Task: estimate the DFT-r2SCAN result for Ag$_4$InF$_7$ (space group P$\bar{1}$).
Answer: principal component of the electric field gradient at the indium site -5.15 ×10²¹ V/m², EFG asymmetry parameter η at the In site 0.98, magnitude of C$_Q$(In) 96.2 MHz and highest-frequency In NQR line 14.7 MHz

Task: estimate the DFT-r2SCAN result for Ti$_2$Cr$_4$Zn$_3$C$_3$ (space group C2/c).
Answer: Cr–C nearest-neighbor distance 1.96 Å, Ti–C nearest-neighbor distance 2.10 Å and d$_{NN}$(Zn–Zn) 2.57 Å

Task: estimate the r²SCAN+U+rVV10 result for Mn3F8·12H2O (space group P-1).
Answer: V/N 8.7 Å³/atom

Q: What does DFT-r2SCAN give for Pt$_6$Al$_2$B (space group Fm$\bar{3}$m) (remark: elastically unstable)?
A: The stiffness coefficient c$_{11}$ is 299 GPa, the stiffness coefficient c$_{12}$ is 195 GPa and the stiffness coefficient c$_{44}$ is -9.4 GPa.

Q: What does r²SCAN+U give for SrLa$_3$Ni$_2$O$_8$ (space group Amm2)?
A: The theoretical bandgap is 0.58 eV.

Task: estimate the r²SCAN+rVV10 result for NaBiSnS$_3$ (space group P2$_1$/m).
Answer: average Bader charge of Na 0.86 e, average Bader charge of Bi 1.33 e, average Bader charge of Sn 0.98 e and average Bader charge of S -1.06 e

Task: estimate the r²SCAN+rVV10 result for InGaCl$_4$ (space group Pnma).
Answer: calculated density 3.18 g/cm^3

Task: estimate the DFT-r2SCAN result for La$_2$Pd$_2$Ge$_3$ (space group Cmcm).
Answer: volume-normalized absorption cross section of a small nanosphere in water (400–700 nm) 14 μm²/μm³ and volume-normalized absorption cross section of a small nanosphere in water (700–1350 nm) 5.9 μm²/μm³

Q: What does DFT-r2SCAN give for YCoRuGa$_2$ (space group I$\bar{4}$m2)?
A: The width of the photon-energy range with hyperbolic dispersion is 0.00 eV and the mean imaginary part of the interband dielectric function from 800 to 2500 nm is 37.

Task: estimate the DFT-r2SCAN result for Sr$_3$Al$_3$NbSi$_2$O$_{14}$ (space group P321).
Answer: VB1–VB2 splitting 0.01 eV

Task: estimate the r²SCAN+U+rVV10 result for SrMn$_3$I$_8$ (space group R$\bar{3}$m).
Answer: principal component of the electric field gradient at the strontium site 0.96 ×10²¹ V/m², EFG asymmetry parameter η at the Sr site 0.00, magnitude of C$_Q$(Sr) 7.11 MHz, highest-frequency Sr NQR line 1.18 MHz, principal component of the electric field gradient at the manganese site -0.84 ×10²¹ V/m² and EFG asymmetry parameter η at the Mn site 0.57

Q: What does DFT-r2SCAN give for CaRhAl5 (space group P4/mmm)?
A: The width of the photon-energy range with hyperbolic dispersion is 0.00 eV and the mean imaginary part of the interband dielectric function from 800 to 2500 nm is 31.

Q: What does DFT-r2SCAN give for ZrRhGe (space group Pnma)?
A: The CIE L* is 75, the CIELAB a* (+ red, − green) is 4, the b* value is 1 and the CIELAB chroma C* is 4.

Q: What does DFT-r2SCAN give for Na$_5$SrCl$_7$ (space group Cmcm)?
A: The CBM effective mass is 0.49 mₑ.

Task: estimate the DFT-r2SCAN result for Rb$_2$B$_2$P$_2$O$_9$ (space group P$\bar{1}$).
Answer: CBM effective mass 0.52 mₑ

Task: estimate the DFT-r2SCAN result for FeNbN (space group P4/nmm).
Answer: V/N 11.1 Å³/atom

Q: What does r²SCAN+rVV10 give for NbW$_2$MoS$_8$ (space group Pmm2)?
A: The mean Bader atomic volume of niobium is 11.8 Å3, the mean Bader atomic volume of tungsten is 13.0 Å3, the mean Bader atomic volume of molybdenum is 12.6 Å3 and the mean Bader atomic volume of sulfur is 21.3 Å3.

Task: estimate the r²SCAN+rVV10 result for C$_7$H$_9$N (space group P4$_3$).
Answer: principal component of the electric field gradient at the nitrogen site -9.07 ×10²¹ V/m², EFG asymmetry parameter η at the N site 0.37, magnitude of C$_Q$(N) 4.48 MHz and highest-frequency N NQR line 3.77 MHz

Task: estimate the r²SCAN+U result for RbK2CeBr6 (space group P2_1/c, #14).
Answer: centroid of the occupied Ce 4f PDOS (E$_{VBM}$ = 0) -0.18 eV, Br 4p electron count per atom (filled states) 5.6 and centroid of the occupied Br 4p PDOS (E$_{VBM}$ = 0) -2.23 eV

Q: What does DFT-r2SCAN give for LiGaAs$_2$O$_7$ (space group C2)?
A: The Ga 4s electron count per atom (filled states) is 0.5, the centroid of the occupied Ga 4s PDOS (E$_{VBM}$ = 0) is -6.57 eV, the Ga 4p electron count per atom (filled states) is 0.8, the centroid of the occupied Ga 4p PDOS (E$_{VBM}$ = 0) is -4.34 eV, the As 4s electron count per atom (filled states) is 0.5 and the centroid of the occupied As 4s PDOS (E$_{VBM}$ = 0) is -8.68 eV.

Task: estimate the r²SCAN+U result for FePaTcO$_6$ (space group P$\bar{3}$1c).
Answer: modulus of the Fe atomic spin moment with SO coupling 3.99 Bohr magnetons, modulus of the Tc atomic spin moment with SO coupling 1.50 Bohr magnetons and net spin moment μ$_S$ from a spin-orbit calculation 2.00 μB per formula unit

Q: What does DFT-r2SCAN give for silver bismuth disulfide (space group C2/c)?
A: The mean Bader atomic volume of silver is 20.6 Å3, the mean Bader atomic volume of bismuth is 23.6 Å3 and the mean Bader atomic volume of sulfur is 25.1 Å3.

Q: What does r²SCAN+SOC give for half-Heusler HfIrSb (space group F-43m)?
A: The spin-orbit split-off energy is 0.57 eV, the valence-band spin splitting is 22 meV and the spin splitting Δ$_{CB}$ is 0.00 meV.

In experiments on PbS (Fm-3m), the band gap is 0.42 eV (300 K).
Task: estimate the DFT-r2SCAN result for PbS (space group Pnma).
Answer: r2SCAN E$_g$ w/o SOC 1.47 eV